Simulation summary

crystal & space group & case & functional & remark & result \\
\hline
Mg6InSn & P4/mmm & Pb atom occupying an In lattice site, 1/8 substitution & SevenNet-0 (machine-learned potential) & - & substitution energy 0.1 eV \\
dititanium carbide & Pnma & - & hybrid DFT (HSE06) & - & mean density of states in a window of roughly ±0.4 eV centred on E_F 0.474 states/eV per atom \\
Mg5MnPt6 & Immm & neutral vacant Pt site (next to 6 Mg, 2 Mn and 4 Pt), 24-atom supercell & DFT (PBEsol) & - & mean density of states in a window of roughly ±0.4 eV centred on E_F 0.300 states/eV per atom; spin polarization P close to the Fermi level -7.22 %; net spin magnetization integrated over the cell 8.635 Bohr magnetons; largest atomic spin magnetic moment 3.885 Bohr magnetons \\
WMoS3Se & - & neutral vacant S site (site 3 of 3) in a sheet, 36-atom supercell & DFT (PBEsol) & doubtful & electron affinity (EA) 4.7 eV \\
HfNb7Al2C6 & P3m1 & Hg atom occupying an Al lattice site (next to 6 Al and 6 Nb), 12.5% Hg-doped & hybrid DFT (HSE06) & - & mean density of states in a window of roughly ±0.4 eV centred on E_F 0.171 states/eV per atom \\
BeCd2SeTe2 & Imm2 & neutral Cd-on-Te antisite (next to 4 Cd), 30-atom cell & mBJ & - & calculated largest spacing between adjacent energy levels near the Fermi level 1.507 eV; calculated energy separation between the highest filled and lowest empty states 1.507 eV \\
Sn2S3 & - & neutral Sn vacancy (6-fold site) in a sheet, 30-atom cell & HISS & doubtful & electron affinity (EA) 4.2 eV \\
Hf2TaS5Te & P3m1 & Cl atom occupying a S lattice site (site 4 of 5), 1/20 substitution & PET-MAD-S 1.6 (machine-learned potential) & doubtful: it includes the strain energy of another functional's geometry & substitution energy -0.2 eV \\
β-potassium silanide & - & - & evGW0@r2SCAN & - & calculated largest spacing between adjacent energy levels near the Fermi level 4.682 eV; calculated energy separation between the highest filled and lowest empty states 4.682 eV \\
Cd2Zn3S5 & Cm & (010) surface, 3.9 Å film & DFT (PBEsol) & - & VBM depth below vacuum 6.0 eV \\
(110) ordered LaP0.5As0.5 surface & P4/mmm & d_slab = 6.0 Å & DFT (PBEsol) & - & calculated energy band gap 0.0 eV \\
Co8Ge & I4/mmm & neutral H interstitial, 27-atom supercell & r2SCAN+rVV10 & - & mean density of states in a window of roughly ±0.4 eV centred on E_F 0.805 states/eV per atom; spin polarization P close to the Fermi level -65.01 %; net spin magnetization integrated over the cell 41.91 Bohr magnetons; largest atomic spin magnetic moment 1.894 Bohr magnetons \\